Computed values

1. dissociation step *HCOOH → *HCO + *OH on Cl/Mo(321) with 7.2 Cl atoms per nm² already on the surface, surface cell area 1.11 nm²: RPBE//rev-vdW-DF2 (remark: not checked against measurements; the layer rearranges into a higher form than its reference, and a lower one may exist) reaction energy (each species adsorbed separately) -1.61 eV
2. bare Cu(111), band of the antisymmetric Ru-O stretch of O bonded to three Cu and Ru (mixed with the symmetric Cu-O stretch of O bonded to three Cu; antisymmetric Cu-O stretch of O bonded to three Cu and Ru; one mode per cell) at the reacting site after the step RuO4 → RuO3* + O*, 0.9 nm² cell: rev-vdW-DF2 (remark: the product may have lower forms) mean length of the stretching bonds 1.889 Å
3. a-InGaZnO4 (low density, 4.75 g/cc), O atom (neighbours Ga at 1.82 Å (which has 4 O), Zn at 1.94 Å (4 O), In at 2.16 Å (3 O); 3.03 Å from the defect) at an O vacancy (charge +1; the missing O was bonded to 2 In and 1 Zn; nearest metals In at 2.1 Å, Zn at 2.4 Å, Zn at 2.8 Å, Zn at 3.7 Å and Ga at 4.0 Å): r²SCAN (remark: not checked against measurements; a learned potential made the glass; this form is never the stable one in HSE06) isotropic ¹⁷O hyperfine coupling -89.0 MHz, principal ¹⁷O hyperfine value (smallest in size) -76.0 MHz, principal ¹⁷O hyperfine value (middle in size) -76.0 MHz, principal ¹⁷O hyperfine value (largest in size) -114 MHz
4. beta-N4Si3, Ta(Si), charge -1, atom: N with 2 Si at 1.66 to 1.69 Å and 1 Ta at 1.95 Å, 1.9 Å from the defect: PBEsol ΔSCF on r2SCAN geometries (remark: such values missed their lab check; the ground state's spin is unsure) core-level N 1s binding-energy shift (relative to the same site in the perfect crystal) -1.51 eV, core-level N 1s binding-energy shift (relative to the mean over N's sites in the perfect crystal) -1.42 eV
5. dehydrated amorphous SiO2 surface exposing strained silicon atoms and bearing 1.4 free OH groups per square nanometer, surface O atom (bonded to 2 Si, and to Zr of the adsorbate; 0.7 Å below the adsorbate-free surface's top heavy atom) beside intact adsorbed Zr(NMe2)4, adsorption density 0.69 nm⁻²: PBEsol ΔSCF on r2SCAN+rVV10 geometries (remark: its lab check passed, but had no case like this; one small patch, and a learned potential made the glass; the surface is metastable, as it has a lower form) core-level O 1s binding energy (from the vacuum level of the adsorbate-free surface, calibrated to one measured line) 537.05 eV, core-level O 1s binding-energy shift (relative to the substrate's own line) -1.13 eV
6. bare Ag(111), ordered monolayer of the thiol C7H8S (R-SH → RS* + ½ H2, R = benzyl), 4.63 molecules per nm², 2 per cell: BEEF-vdW on rev-vdW-DF2 geometries (remark: not checked against measurements; without the metal adatoms that real thiolates bind) reaction energy per molecule (from the uncoated surface and the gas, negative if favourable) -0.69 eV
7. amorphous In-Ga oxide (In:Ga = 3:1), In atom (bonded to 5 O; to 6 O without the defect; 3.36 Å from the defect) at an O vacancy holding two H (charge 0; as two H on metals; the missing O was bonded to 2 In and 2 Ga; nearest metals Ga at 1.8 Å, In at 2.3 Å, Ga at 2.5 Å, In at 2.6 Å and Ga at 3.5 Å): r²SCAN (remark: such values missed their lab check, which had only other elements; a learned potential made the glass) quadrupole coupling C_Q of ¹¹⁵In 275 MHz, field-gradient asymmetry η 0.75
8. third activated complex of the reaction in which HCl splits the aluminum–phosphorus bond of Al(OH)2(H2O)-PH2 (a cluster mimicking AlP) in aqueous solution, 3 further explicit waters, etchant at 1 mol/L, its parts already together, a path on which the metal first binds the new group; at this point: Al-P breaks: ωB97M-V/SMD//B3LYP-D4 Al-P Wiberg bond order (bond to the leaving group) 0.26, intrinsic atomic orbital charge on the central Al 1.32 e, intrinsic atomic orbital charge on the leaving P 0.15 e
9. amorphous In-Ga-Zn oxide (In:Ga:Zn = 5:1:6), Zn atom (bonded to 4 O at 1.89 to 2.08 Å), defect-free, quenched sample 6: LAK on r2SCAN geometries (remark: such values missed their lab check; a learned potential made the glass) quadrupole coupling C_Q of ⁶⁷Zn 17.9 MHz
10. a-InZnO (In:Zn = 1:2), Zn atom (bonded to 4 O; 2.91 Å from the defect) at an O vacancy with one H 3.9 Å away (charge -1; as H on metal; the missing O was bonded to 1 In and 3 Zn; the metals nearest to the vacant site are In at 1.7 Å, Zn at 1.8 Å, In at 2.4 Å, In at 2.5 Å and Zn at 3.2 Å): r²SCAN (remark: not checked against measurements; a learned potential made the glass; it may ionize in a larger cell; metals trap two of the electrons, and in HSE06 such forms are almost never as stable as charge +1; includes a lasting rearrangement of the glass; without the cell's charged background, about 0.2 eV higher per unit of positive charge; with the core hole its sign may differ) initial-state Zn 1s binding-energy shift (relative to its element's mean in the defect-free film) 0.01 eV, initial-state Zn 1s binding-energy shift (relative to the same atom without the defect) -0.04 eV
11. Al7GaN8 (space group Cm, #8), Ca(Al), ordered-alloy cell, site 2a, N coordination number 4, mean interatomic distance to these N atoms 1.90 Å: HSE (remark: a lower state may be missing; a further charge may be stable; not checked against measurements) highest stable charge 1 e, lowest stable charge -1 e
12. baddeleyite (O2Zr), Ga(Zr), spin state with total moment 2 μB for defect charge +1 and 1 μB for defect charge 0, metastable form of the defect at charge +1: HSE (remark: the same atoms are lower as another defect) mass-weighted displacement ΔQ between the charge states (+1/0) 2.61 amu^½ Å, largest displacement of an atom between the charge states (+1/0) 0.15 Å